Calculated properties

Within PBE+D3(BJ), Br substituting for Se in Ga4SeS3 (P3m1) (under -2.4% of biaxial strain in the (0001) plane, 1 in 4) (remark: doubtful: the moment doesn't fit the electron count, so bands are partly filled on this k-mesh) is found to have a net spin magnetisation per cell of 0.778 μB and a largest local magnetic moment (spin contribution) of 0.049 μB.